GGA-PBEsol predicts that the (010) surface plane of SrMg2O3 (Immm, orthorhombic) (8.3 Å film) has an ionization potential of 4.50 eV.